First-principles data

compound; symmetry; system; method; result
Na3Sc7S12; No. 10; -; DFT (r2SCAN); total magnetic moment per atom 0.0 μB/atom
Hg2Mo2O7; No. 2; -; DFT (r2SCAN); calculated band gap Eg 2.8 eV
Tl2MgBr2Cl2; No. 139; -; r2SCAN+rVV10; ΔEf -1.5 eV/atom
K2WSe4; Pnma; -; DFT (r2SCAN); ion-clamped dielectric constant 5.02
K4TeO5; No. 79; -; DFT (r2SCAN); ΔEf -1.6 eV/atom
Nb6ReRh; Pm-3; -; DFT (r2SCAN); calculated band gap Eg 0.0 eV
LiIrO3; No. 161; wavelength: 633, thickness: 200; PBEsol, from the optical spectrum; free-carrier plasma frequency ωp 3.02 eV
GaRhO3; R3c; -; DFT (r2SCAN); "volumetric mass density 7.22 g/cm3; signed distance to the hull of all other phases (positive above) 16 meV atom⁻¹; atomization energy per atom 4.83 eV/atom"
Th2AsO5F; No. 2; -; hybrid DFT (HSE06); "calculated smallest direct gap 5.41 eV; calculated Eg (with SOC) 5.38 eV"
Cs5Ag2Cl4; No. 123; -; vdW-DF3-opt2; cell volume per atom 33 A^3/atom
ordered AgHg0.5Zn0.5; No. 123; -; isotropic Eliashberg theory in PBEsol; isotropic Migdal–Eliashberg critical temperature 0.1 K
CuScS2; No. 156; -; DFT (r2SCAN); r2SCAN-calculated ε_inf 9.41